DFT results

DFT-r2SCAN run on AlNiCoTi (F-43m) finished: electronic DOS in a window of about ±0.2 eV centered on the Fermi energy = 0.247 states/eV per atom, mean Fermi speed = 4.051 10⁵ m/s, spin polarisation of the electronic states near the Fermi level = 79.46 %, maximum site-projected spin moment = 1.395 μ_B
DFT-r2SCAN run on PtNb (P4/nmm) finished: electronic DOS in a window of about ±0.2 eV centered on the Fermi energy = 0.607 states/eV per atom, mean Fermi speed = 5.015 10⁵ m/s, direction-averaged ωp = 5.657 eV, ħω_p,ab = 6.091 eV, bare c-axis plasma frequency ωp,c = 4.671 eV, orientation-averaged ρλ product = 9.335 10⁻¹⁶ Ω m²
HSEsol run on MoZr2HfN4 (P-6m2) finished: electronic DOS in a window of about ±0.2 eV centered on the Fermi energy = 0.278 states/eV per atom
DFT (LDA) run on RhSr2 (Fm-3m) finished: electronic DOS in a window of about ±0.2 eV centered on the Fermi energy = 0.904 states/eV per atom, mean Fermi speed = 3.503 10⁵ m/s
WC run on MnTi3 (Immm) finished: electronic DOS in a window of about ±0.2 eV centered on the Fermi energy = 0.922 states/eV per atom, mean Fermi speed = 2.678 10⁵ m/s
HISS run on Al7Y2Mg (P-4m2) (remark: doubtful) finished: electronic DOS in a window of about ±0.2 eV centered on the Fermi energy = 0.352 states/eV per atom
DFT (LDA) run on V2In (I4/mmm), -1% biaxial strain in the (001) plane finished: electronic DOS in a window of about ±0.2 eV centered on the Fermi energy = 0.680 states/eV per atom, mean Fermi speed = 3.564 10⁵ m/s, strain energy = 2.948 meV per atom, mean biaxial stress (tension positive) = -3.088 GPa
DFT-PBEsol run on Al2PdIr2FeTi2 (P-4m2) finished: electronic DOS in a window of about ±0.2 eV centered on the Fermi energy = 0.469 states/eV per atom, spin polarisation of the electronic states near the Fermi level = 30.77 %, maximum site-projected spin moment = 0.715 μ_B
DFT-r2SCAN run on CaAl2Cu4 (I4/mmm), on the lattice of CaMg2Cu4 finished: electronic DOS in a window of about ±0.2 eV centered on the Fermi energy = 0.319 states/eV per atom
DFT-r2SCAN run on WVS2Te2 (P3m1) finished: electronic DOS in a window of about ±0.2 eV centered on the Fermi energy = 0.152 states/eV per atom, spin polarisation of the electronic states near the Fermi level = 34.97 %, maximum site-projected spin moment = 1.101 μ_B
DFT-HSE06 run on GaInTe2 (R-3m) finished: electronic DOS in a window of about ±0.2 eV centered on the Fermi energy = 0.387 states/eV per atom, mean Fermi speed = 8.633 10⁵ m/s
GAM run on Hf2CB (P4/nmm) finished: electronic DOS in a window of about ±0.2 eV centered on the Fermi energy = 0.333 states/eV per atom
DFT-HSE06 run on Mo3TaNb2 (P4mm) finished: electronic DOS in a window of about ±0.2 eV centered on the Fermi energy = 0.520 states/eV per atom, Hill shear modulus = 80.38 GPa, Young's modulus E in the Hill approximation = 216.3 GPa, C11 = 415.9 GPa, C12 = 158.4 GPa, C13 = 145.7 GPa
DFT-r2SCAN run on BiTiS2 (P-6m2), +3.6% shear strain between [11-20] and [0001] finished: electronic DOS in a window of about ±0.2 eV centered on the Fermi energy = 0.279 states/eV per atom, spin polarisation of the electronic states near the Fermi level = 5.40 %, maximum site-projected spin moment = 0.695 μ_B, strain energy = 0.683 meV per atom, τ_shear = 0.284 GPa
WC run on Mo2RuAl (Immm) finished: electronic DOS in a window of about ±0.2 eV centered on the Fermi energy = 0.478 states/eV per atom, mean Fermi speed = 4.821 10⁵ m/s
DFT-r2SCAN run on Nb2CuCS2 (P3m1), -1.5% biaxial strain in the (11-20) plane finished: electronic DOS in a window of about ±0.2 eV centered on the Fermi energy = 0.240 states/eV per atom, strain energy = 6.867 meV per atom, mean biaxial stress (tension positive) = -5.011 GPa
DFT-PBEsol run on CuPtRhTa (F-43m) finished: electronic DOS in a window of about ±0.2 eV centered on the Fermi energy = 0.745 states/eV per atom, mean Fermi speed = 3.638 10⁵ m/s
rSCAN run on CdRb2F6 (Fm-3m) (remark: doubtful: a missing or small moment may come from starting with too little spin, or none) finished: electronic DOS in a window of about ±0.2 eV centered on the Fermi energy = 0.979 states/eV per atom
MS-B86bl run on PtRu (P-3m1), on the lattice of RuNi finished: electronic DOS in a window of about ±0.2 eV centered on the Fermi energy = 1.055 states/eV per atom, mean Fermi speed = 4.228 10⁵ m/s
DFT-r2SCAN run on Ni5Ta (P-62m), -4.5% uniaxial strain along [0001], other dimensions held finished: electronic DOS in a window of about ±0.2 eV centered on the Fermi energy = 0.683 states/eV per atom, strain energy = 32.02 meV per atom, axial stress under uniaxial loading (tensile positive) = -21.03 GPa
DFT (LDA) run on Sn2Ge3C (P3m1), +2.4% biaxial strain in the (10-10) plane, other dimensions held finished: electronic DOS in a window of about ±0.2 eV centered on the Fermi energy = 0.121 states/eV per atom
r2SCAN+SOC run on CdAuNiSr (R3m), +1.5% biaxial strain in the (11-20) plane finished: electronic DOS in a window of about ±0.2 eV centered on the Fermi energy = 0.449 states/eV per atom, mean Fermi speed = 5.319 10⁵ m/s
DFT-HSE06 run on AgLaSi (I41md) finished: electronic DOS in a window of about ±0.2 eV centered on the Fermi energy = 0.524 states/eV per atom
HSE12s run on Ir2HfSc2 (P-3m1) finished: electronic DOS in a window of about ±0.2 eV centered on the Fermi energy = 0.534 states/eV per atom, Hill shear modulus = 57.31 GPa, Young's modulus E in the Hill approximation = 152.0 GPa, C11 = 229.7 GPa, C12 = 113.0 GPa, C13 = 115.0 GPa